DFT results

Within TM, the As_P defect in PdP₃ in Im-3, No. 204 (1 in 24) is found to have a density of states within about 0.4 eV of the Fermi energy of 0.394 states/eV per atom.
The neutral Va_Zr defect (8-fold site) in Zr₅ZnSb₃ in P6₃/mcm, No. 193 (36-atom cell) was studied in rMS-RPBEl, where its density of states within about 0.4 eV of the Fermi energy equals 0.522 states/eV per atom.
FeAl₆ in Cmcm, No. 63 was studied in MS-B86bl, where its density of states within about 0.4 eV of the Fermi energy equals 0.326 states/eV per atom.
Within r²SCAN, the In_Ge defect in LaAuGe in P-6m2, No. 187 (1 in 12) is found to have a density of states within about 0.4 eV of the Fermi energy of 0.561 states/eV per atom.
A neutral Rh interstitial in Ca2TiRh4As3 in P-4m2 (30-atom cell) was studied in optB88-vdW, where its density of states within about 0.4 eV of the Fermi energy equals 0.584 states/eV per atom.
Within HSE06, InGa3 in P4mm is found to have a density of states within about 0.4 eV of the Fermi energy of 0.350 states/eV per atom.
Within HISS, a neutral Sc vacancy (16-fold site) in Sc3Cu7Zn2 in C2/m (36-atom cell) is found to have a density of states within about 0.4 eV of the Fermi energy of 0.470 states/eV per atom.
The neutral Va_La defect (next to 4 Ge and 2 I) in La₆Ge₃I₅ in P-1, No. 2 (28-atom cell) was studied in r²SCAN+SOC, where its density of states within about 0.4 eV of the Fermi energy equals 0.356 states/eV per atom.
Within r²SCAN+SOC, the Pt_Ti defect in Ti₂AlC MAX phase in P6₃/mmc, No. 194 (25% Pt) is found to have a density of states within about 0.4 eV of the Fermi energy of 0.470 states/eV per atom.
The Re_Al defect (6-fold site) in Cu₂Al₃ in P-3m1, No. 164 (1 in 18) was studied in GGA-PBEsol, where its density of states within about 0.4 eV of the Fermi energy equals 0.326 states/eV per atom.
A neutral Se vacancy (4-fold site) in Co9Se8 in I4/mmm (34-atom cell) was studied in WC, where its density of states within about 0.4 eV of the Fermi energy equals 0.770 states/eV per atom, its degree of spin polarisation around EF equals -14.09 %, its net magnetic moment of the simulation cell (spin only) equals 4.375 μB and its largest single-site spin moment (m_max) equals 1.334 μB.
CaAu₂Si₂ in I4/mmm, No. 139 was studied in rev-vdW-DF2, where its density of states within about 0.4 eV of the Fermi energy equals 0.298 states/eV per atom.
The Co_Ni defect in Zr₃IrNi₂Zn₃ in P-62m, No. 189 (1 in 6) was studied in r²SCAN+rVV10, where its density of states within about 0.4 eV of the Fermi energy equals 0.663 states/eV per atom.
The As_Si defect in Y₅Si₃ in P6₃/mcm, No. 193 (1 in 12) was studied in r²SCAN, where its density of states within about 0.4 eV of the Fermi energy equals 0.574 states/eV per atom.
Within vdW-DF3-opt2, the neutral Cu_As defect in Pd₂CuAs in Fm-3m, No. 225 (32-atom cell) is found to have a density of states within about 0.4 eV of the Fermi energy of 0.463 states/eV per atom.
The Au_Pt defect (next to 6 Mg and 3 Sc) in MgScPt in P31m, No. 157 (1 in 18) was studied in MS0, where its density of states within about 0.4 eV of the Fermi energy equals 0.706 states/eV per atom.
Within HSE06, Ca₃ZrPd₄ in P4/mmm, No. 123 is found to have a density of states within about 0.4 eV of the Fermi energy of 0.395 states/eV per atom.
Within GAM, the neutral Va_Ti defect in Ba₃Ti₂O₆ in I4/mmm, No. 139 (44-atom cell) is found to have a density of states within about 0.4 eV of the Fermi energy of 0.329 states/eV per atom.
Within optB88-vdW, a neutral Ge-on-Pt antisite (5-fold site) in La2Pt3InGe4 in P-4m2 (30-atom cell) is found to have a density of states within about 0.4 eV of the Fermi energy of 0.294 states/eV per atom.
Within GGA-PBEsol, the S_O defect in rutile IrO₂ (1 in 16) is found to have a density of states within about 0.4 eV of the Fermi energy of 0.458 states/eV per atom.
Within GGA-PBEsol, Lu substituting for La in La2Fe2Al2C in C2/m (1 in 8) is found to have a density of states within about 0.4 eV of the Fermi energy of 0.755 states/eV per atom.
Within TM, the K_La defect in SrLaCu₂Sb₂ in P-3m1, No. 164 (1 in 4) is found to have a density of states within about 0.4 eV of the Fermi energy of 0.369 states/eV per atom.
Within rev-vdW-DF2, the neutral Va_Cu defect (site 1 of 2) in MgCu₆Al in P-6m2, No. 187 (24-atom cell) is found to have a density of states within about 0.4 eV of the Fermi energy of 0.273 states/eV per atom.
Within GGA-PBEsol, Hf₃Zr₂ScCoBi₂ in Ama2, No. 40 is found to have a density of states within about 0.4 eV of the Fermi energy of 0.882 states/eV per atom and a mixing enthalpy with respect to Amm2 Hf₄Zr₂CoBi₂ and Amm2 Zr₂Sc₄CoBi₂ of 18.63 meV/atom.